Calculations on intermetallic Ti4NbIn3 (P4/mmm) with r2SCAN yield a density of 7.09 g/cm³, an energy above competing phases of 18 meV/atom, a cohesive energy of 4.27 eV/atom and a states at Fermi level of 0.43 per eV per atom.